compound, space group, case, functional, average outward relaxation of the first-neighbor shell around the defect [angstrom], maximum host-atom displacement [angstrom]
CrFe2Ni9, P4/mmm, "neutral Ni vacancy (site 3 of 4), 48-atom cell", r²SCAN, -0.024, 0.061
ordered InAs0.875Sb0.125, R3, "neutral As antisite on the In site (site 1 of 4), 32-atom cell", r²SCAN, -0.088, 0.355
CaLaCo4, F-43m, "neutral Ca antisite on the La site, 24-atom cell", r²SCAN, -0.027, 0.145
HfWTi2O8, C222, "neutral Ti vacancy, 36-atom cell", r²SCAN, 0.199, 0.358
ordered Sn0.3125Ge0.3125Si0.375, P3m1, "neutral Ge vacancy (site 3 of 5), 48-atom cell", r²SCAN, -0.529, 2.057
Hf4SSe7, P3m1, "neutral Se vacancy (site 2 of 7), 36-atom cell", r2SCAN+D3(BJ), 0.321, 0.345
ordered Hf0.6Ti0.4C, Immm, "neutral Hf vacancy (site 2 of 2), 30-atom cell", r²SCAN, 0.066, 0.074
PuIn3, Pm-3m, "neutral In antisite on the Pu site, 32-atom cell", GGA-PBEsol, -0.002, 0.002
Ba4PtAg2, P-1, "neutral Ba vacancy (next to 3 Ag and 2 Pt), 35-atom cell", r²SCAN, 0.048, 0.264
CoGa4Al, I4/mcm, "neutral Al antisite on the Co site, 24-atom cell", r²SCAN, 0.130, 0.137
Sr4SbBr5, C2/m, "neutral Br vacancy (site 3 of 3), 30-atom cell", HSE, -0.039, 0.076
Ti6C2NO3, C2/m, "neutral C vacancy, 36-atom cell", r²SCAN, -0.010, 0.054
Ti3GeO8, P2, "neutral Ge antisite on the Ti site (site 3 of 3), 24-atom cell", HSE, -0.037, 0.043
NaRhSe2, R-3m, "neutral Rh antisite on the Se site, 28-atom cell", r²SCAN, 0.008, 0.066
SrNi2Si2, I4/mmm, "neutral Si antisite on the Ni site, 25-atom cell", r²SCAN, 0.137, 0.292
FeZrAs2, P4/nmm, "neutral Zr antisite on the Fe site, 32-atom cell", r²SCAN, 0.241, 0.245